Simulation summary

Task: estimate the r²SCAN+rVV10 result for trigonal TiSeTe [P-3m1] (remark: without LO-TO splitting).
Answer: highest optical phonon frequency at Γ 299 cm^-1

Q: What does r²SCAN+D3(BJ) give for tetragonal Li2KF3 [I4/mmm] (remark: without LO-TO splitting)?
A: The highest optical phonon frequency at Γ is 525 cm^-1.